We ran LDA on a neutral P vacancy defect (VP) (site 2 of 2) in rhombohedral Al₇P₂As₃Sb₂ (R3m) (56-atom supercell) (remark: doubtful) and found that its total spin moment per cell is 0.000 Bohr magnetons and its maximum site-projected spin moment is 0.000 Bohr magnetons. We ran rVV10 on rhombohedral CaPS₃ (R3̄) and found that its m_h* (harmonic average over directions) is 1.480 m0, its Voigt–Reuss–Hill shear modulus is 14.96 GPa, its polycrystalline Young's modulus (Hill) is 37.79 GPa, its elastic stiffness constant C11 is 74.01 GPa and its elastic stiffness constant C12 is 25.06 GPa. When Y-site Lu (LuY) (site 1 of 3) in hexagonal Rh₃Y₇ (P6₃mc) (1 in every 28 substituted) is calculated with MS-PBEl, the N(E) within ~0.4 eV of E_F is 1.047 states/eV per atom. When a neutral Co vacancy defect (VCo) (6-fold site) in tetragonal Co₅Se₈ (I4̄m2) (Se-rich environment, 26 atoms per supercell) is calculated with r2SCAN+rVV10, the defect formation energy is 1.12 eV. When hexagonal Pd₆Ge₂Sb (P6̄2m) is calculated with PBEsol, the volume per atom is 15.4 A^3/atom. When the (010) face of monoclinic V₂Ti₂C₃ (C2/m) (7.5-Å-thick slab) is calculated with r²SCAN, the N(E) within ~0.2 eV of E_F is 0.463 states/eV per atom. We ran PET-OMat-S (machine-learned potential) on Hf2TiN2 (C2/m) (remark: without LO-TO splitting) and found that its highest optical phonon frequency at Γ is 582 cm^-1. We ran PBEsol on K2Na2Ag2SbBi (Pm) and found that its ΔE_f is -0.30 eV/atom. We ran r2SCAN+SOC on the (100) face of orthorhombic AuTa₅ (Cmmm) (6.9-Å-thick slab) and found that its work function Φ is 4.23 eV. When the (112̄0) face of trigonal ZnRhTi (P3̄m1) (4.3-Å-thick slab) is calculated with HSE06 (remark: doubtful: it includes the strain energy of another functional's geometry), the surface energy γ is 1.67 J/m^2. We ran HISS on the (112̄0) face of rhombohedral Bi₂AlGa (R3m) (11.2-Å-thick slab) and found that its CBM depth below vacuum is 4.00 eV. When a neutral As antisite on the Sb site (AsSb) (site 4 of 4) in triclinic AlIn₅As₂Sb₄ (P1) (36-atom supercell) is calculated with r²SCAN, the average outward relaxation of the first-neighbor shell around the defect is -0.145 Å and the maximum displacement of a host atom from its unrelaxed position is 0.160 Å. We ran HSE06 on the (001) face of orthorhombic SrBaGe₃ (Cmcm) (10.5-Å-thick slab) and found that its work function Φ is 2.90 eV. We ran r²SCAN on the (110) face of tetragonal InZnY₂ (P4/mmm) (5.1-Å-thick slab) and found that its work function Φ is 3.51 eV. We ran PBEsol on a neutral Gd vacancy in GdPd2O4 (I41/a) (28-atom cell, from the pure elements) and found that its defect formation energy is 11.61 eV. When S substituting for Se in AgCu2MnSe4 (I-42m) (25% S) is calculated with r²SCAN, the N(E) within ~0.4 eV of E_F is 0.509 states/eV per atom, the DOS spin polarization near E_F is 46.98 %, the total spin moment per cell is 2.026 Bohr magnetons and the maximum site-projected spin moment is 3.196 Bohr magnetons. When Se substituting for P in CsRbAuP (P21/m) (1 in 8) is calculated with SCAN, the calculated largest E_g near the Fermi energy is 0.864 eV and the calculated ε(lowest unoccupied) − ε(highest occupied) is 0.000 eV. When MgCdTeS (Cm) is calculated with sX-LDA (remark: doubtful), the m_h* (harmonic average over directions) is 0.618 m0. We ran MACE-MPA-0 (machine-learned potential) on Ag substituting for Si in stannite Cu2HgSiTe4 (I-42m) (1 in 5) and found that its ΔE_sub is 0.69 eV. We ran HISS on the (100) face of tetragonal In₄PAs₂Sb (I4̄2m) (6.1-Å-thick slab) (remark: doubtful: it includes the strain energy of another functional's geometry) and found that its surface energy γ is 0.88 J/m^2. When orthorhombic MoNb₃Hf₂N₆ (Amm2) is calculated with TM, the N(E) within ~0.4 eV of E_F is 0.342 states/eV per atom. We ran HSE06 on monoclinic Zn₂CaRb₂S₄ (C2/m) and found that its electron effective mass m* is 0.29 m0. We ran HSEsol on La3Rh2Ga3 (P-62m) and found that its calculated electronic band gap is 0.00 eV. We ran r²SCAN on PdPt3Ni4Ge2Ti2 (I4mm) and found that its ΔE_f is -0.42 eV/atom.